## C in Fd-3m, substitutional gold (Au_C), charge -1, 2 unpaired electrons, no free-carrier scattering, 1e20 defects/cm³
r2SCAN + T-matrix and Boltzmann transport results
remark: this method missed its lab check on dopants that give free carriers; leaves out scattering by the defect's spin or reorientation; rough, as its spin state depends on the k-points
lattice thermal conductivity suppression (1 − κL/κL,0) at 300 K: 88 %
1/κ_defective − 1/κ_pristine at 300 K: 3.1 m K/kW

## a-SiO2 slab with 4.1 surface OH per nm², reaction [C2F3O2]* + Ru(tmm)(CO)3 → [C2F3O2]Ru(tmm)(CO)2* + CO (Ru(tmm)(CO)3 = tricarbonyl(trimethylenemethane)ruthenium) at a full inhibitor layer of CF3COOH (bound by CF3COOH + OH* → C2O2F3* + H2O; 3.4 per nm²), 1.45 nm² cell
optB88-vdW//r2SCAN+rVV10 results
remark: not checked against measurements; one patch of a glass that a learned potential made; the slab has a lower form
reaction energy with the products still adsorbed, referenced to the separated reactants: 0.50 eV
E(separated products) − E(separated reactants): 0.94 eV

## beta-Si3N4 in P63/m, Al on Si's site next to a vacancy of N, charge -1, spin 1/2, on the N site with 3 Si at a mean 1.73 Å, about Cs symmetry, nucleus: N with 3 Si at 1.72 to 1.75 Å, 4.55 Å from the atom with the most spin
PBEsol on HSE06 geometries results
¹⁴N Fermi contact hyperfine constant: 28.0 MHz
¹⁴N anisotropic hyperfine constant b (A∥ = a + 2b): 4.03 MHz
¹⁴N nuclear quadrupole coupling constant: -1.98 MHz
spin-up minus spin-down electron count in the atom's Voronoi cell: 0.085 electrons

## isolated Te⁰–Re⁰ atom pair, lowest electronic state found, head-on collision, by centre-of-mass energy
scalar-relativistic ωB97M-V results
remark: not checked against measurements; lacks spin-orbit coupling, which matters here
minimum approach distance at an energy of 1 eV: 2.019 Å
minimum approach distance at an energy of 3 eV: 1.930 Å
minimum approach distance at an energy of 10 eV: 1.764 Å
minimum approach distance at an energy of 30 eV: 1.548 Å
minimum approach distance at an energy of 100 eV: 1.266 Å
minimum approach distance at an energy of 300 eV: 1.006 Å

## O-covered TiN(111) (1 ML O in the sites the next N layer would occupy), 1/3 of the O carrying H, reaction O-H* + MoO2Cl2 → O-MoO2Cl* + HCl at a full inhibitor layer of trimethoxy(propyl)silane (bound by Si(nPr)(OMe)3 + H* → SiC5H13O2* + CH4O; 1.8 per nm²), 1.62 nm² cell
rev-vdW-DF2//r2SCAN+rVV10 results
remark: not checked against measurements; from a constrained structure, not a true saddle; other bonds change too; the products lie above the transition state
ΔETS (vs. separated reactants): -0.01 eV
ETS(inhibited) − ETS(uninhibited), each at its best site: 0.18 eV

## the reaction NH2N* → NH2* + N* on Ru(0001)
rev-vdW-DF2 results
stretched N–N distance of the dissociating bond in the transition state: 1.87 Å
modulus of the imaginary harmonic frequency of the transition structure on a rigid slab: 408 cm-1
Bader charge on the adsorbate in the transition state (net): -0.78 e
ZPE(TS) − ZPE(reactant state): -0.09 eV

## the reaction H2* → 2 H* on Rh(111) precovered with 7.0 Cl per nm², 1.01 nm² cell
optB88-vdW//rev-vdW-DF2 results
remark: the same calculation in rev-vdW-DF2 missed its lab check on clean surfaces' barriers; it binds differently on the clean surface
change in apparent activation energy relative to the clean surface, both measured from the gas phase: 0.61 eV

## a-Al2O3 slab with 7.2 surface OH per nm², reaction iPrOH → OiPr* + H* (by O-H scission; iPrOH = isopropanol), 1.11 nm² cell, gas at 10 Pa
transition-state theory on HSE06-D3(BJ)//r2SCAN+rVV10 results
remark: r2SCAN+rVV10 missed its lab check on sticking probabilities; one patch of a glass that a learned potential made; the slab has a lower form; with estimated vibrations
log10 k_fwd (k_fwd in s⁻¹, adsorbed reactant) at 250 °C: 7.8